Calculated properties

Formula	Space group	System	Method	Remark	Average Fermi velocity [×10⁵ m/s]
Ni₃AuSi₆	R3̄m, rhombohedral	r2SCAN-relaxed structure	r2SCAN + spin-orbit coupling	-	9.94
LiCo₆Ge₆	P6/mmm, hexagonal	r2SCAN-relaxed structure	GGA-PBEsol	-	3.99
ScCd7	Cmcm	r2SCAN structure, axes a < c < b	HSE	-	7.61
PtTl₂	I4/mcm, tetragonal	r2SCAN-relaxed structure	r²SCAN	-	8.31
Nb₅Te₄	I4/m, tetragonal	r2SCAN-relaxed structure	r²SCAN	-	3.75
TiOsGe	Ima2, orthorhombic	r2SCAN cell and atomic positions, with b > a > c	GGA-PBEsol	-	2.43
Heusler Ni₂TaAl	-	r2SCAN-relaxed structure	GGA-PBEsol	the lattice has imaginary phonons at 295 K in one or more functionals	4.08
Li2Pd3B	P4332	r2SCAN structure	GGA-PBEsol	-	3.38
SrIn₄	C2/m, monoclinic	r2SCAN-optimized geometry with lattice parameters b < c < a	LAK	-	7.94
AlB2-type tantalum diboride	P6/mmm, hexagonal	r2SCAN-relaxed structure	HSE	-	11.3
cubic Laves phase ZrW₂	-	r2SCAN-relaxed structure	GGA-PBEsol	-	6.32
Rh₂B	Pnma, orthorhombic	r²SCAN meta-GGA geometry, axes labelled c, a, b from longest to shortest	GGA-PBEsol	-	2.56
Lu₃BC₃	Cmcm, orthorhombic	r²SCAN geometry, a < b < c setting	HSE	-	4.73
LuNiGa	Pnma, orthorhombic	r²SCAN meta-GGA geometry, axes labelled c, a, b from longest to shortest	HSE	-	5.41
1T-Nb2CS2	P-3m1	r2SCAN structure	r²SCAN	without dispersion, so weakly bound layers or chains may lie too far apart	5.94
RbAu4In2	I4/mcm	r2SCAN structure	HSE	-	9.77
Li₃Ga₂	R3̄m, rhombohedral	r2SCAN-relaxed structure	r2SCAN + spin-orbit coupling	-	10.3
Pd₅TlSe	P4/mmm, tetragonal	r2SCAN-relaxed structure	LAK	-	4.49
BaIrIn₂	Cmcm, orthorhombic	r²SCAN geometry, a < c < b setting	GGA-PBEsol	-	5.26
D1a MoNi₄	-	r2SCAN-relaxed structure	LAK	-	2.39
CaIn	I4/mmm	r2SCAN structure	GGA-PBEsol	-	6.32
ScRuSi	Pnma	r2SCAN structure, axes b < a < c	r²SCAN	-	2.94
Chevrel-phase TlMo₆Se₈	-	r2SCAN-relaxed structure	LAK	-	1.64
CaPdPb	P6̄2m, hexagonal	r2SCAN-relaxed structure	LAK	-	6.01
1T-cobalt ditelluride	-	r2SCAN-relaxed structure	r2SCAN + spin-orbit coupling	without dispersion, so weakly bound layers or chains may lie too far apart	5.87
Ca₅Pd₆Ge₆	Im3̄m, cubic	r2SCAN-relaxed structure	LAK	-	6.75
NbRhP	Pnma, orthorhombic	r²SCAN meta-GGA geometry, axes labelled c, a, b from longest to shortest	r²SCAN	-	3.09
Zr₂CuSi₄	Cmcm, orthorhombic	r2SCAN cell and atomic positions, with b > a > c	r²SCAN	-	5.54
La₂Ni₂I	P6̄m2, hexagonal	r2SCAN-relaxed structure	GGA-PBEsol	without dispersion, so weakly bound layers or chains may lie too far apart	2.61
BaSn₃	P6₃/mmc, hexagonal	r2SCAN-relaxed structure	LAK	-	10.4
TaNi₂Te₃	P2₁/m, monoclinic	r²SCAN meta-GGA geometry, axes labelled c, a, b from longest to shortest	HSE	without dispersion, so weakly bound layers or chains may lie too far apart	4.58
CaGaGe	P6₃/mmc, hexagonal	r2SCAN-relaxed structure	r²SCAN	-	4.70